crystal & space group & case & method & remark & result \\
\hline
BaLa$_2$O$_2$ & No. 139 & - & SOGGA & - & average DOS within approximately ±0.4 eV of the Fermi level 1.012 states/eV per atom \\
Ni$_2$Pd$_2$Au & No. 47 & 1 + 1 superlattice & HSE06 hybrid DFT & doubtful: the run may have ended in a false, metastable or unconverged electronic or spin state & average DOS within approximately ±0.4 eV of the Fermi level 0.321 states/eV per atom; near-E$_F$ spin polarization -38.02 %; max. atomic spin moment m$_s$ 1.343 μB \\
Ta$_3$Ni$_2$ & No. 139 & - & HSE06 hybrid DFT & - & average DOS within approximately ±0.4 eV of the Fermi level 0.574 states/eV per atom \\
SmAgPb & No. 186 & - & v2-sregTM & - & average DOS within approximately ±0.4 eV of the Fermi level 1.770 states/eV per atom; near-E$_F$ spin polarization 71.82 %; max. atomic spin moment m$_s$ 5.357 μB \\
AgAuAl$_2$ & No. 6 & 1 + 1 superlattice & DFT (PBEsol) & - & average DOS within approximately ±0.4 eV of the Fermi level 0.228 states/eV per atom \\
Zr$_3$CuAuIn & No. 123 & 1 + 1 superlattice & BEEF-vdW & - & average DOS within approximately ±0.4 eV of the Fermi level 0.969 states/eV per atom \\
Pt$_2$AuIn & No. 139 & - & DFT-LDA & - & average DOS within approximately ±0.4 eV of the Fermi level 0.303 states/eV per atom \\
tin monotelluride (SnTe) & No. 194 & - & HSE06 hybrid DFT & - & average DOS within approximately ±0.4 eV of the Fermi level 0.155 states/eV per atom \\
TaMoRh$_2$ & No. 123 & 2 + 2 superlattice & DFT (PBEsol) & - & average DOS within approximately ±0.4 eV of the Fermi level 0.698 states/eV per atom \\
Li2LaYCu4P4 & P-3m1 & 1 + 1 superlattice & SCAN & - & average DOS within approximately ±0.4 eV of the Fermi level 0.076 states/eV per atom \\
A15 trimolybdenum silicide & No. 223 & - & HSE06 hybrid DFT & - & average DOS within approximately ±0.4 eV of the Fermi level 0.388 states/eV per atom \\
Ti$_2$Al$_3$Pt$_3$ & No. 166 & 1 + 1 superlattice & r2SCAN meta-GGA & - & average DOS within approximately ±0.4 eV of the Fermi level 0.568 states/eV per atom \\